hexagonal Mg3Pt3In2 [P6_3/mcm], neutral B interstitial, supercell size: 32 atoms by r²SCAN => near-Fermi-level density of states (DOS, window half-width ≈ 0.4 eV) 0.324 states/eV per atom
Sr5Pd2Ag [Fmmm] by HSE06 => near-Fermi-level density of states (DOS, window half-width ≈ 0.4 eV) 0.514 states/eV per atom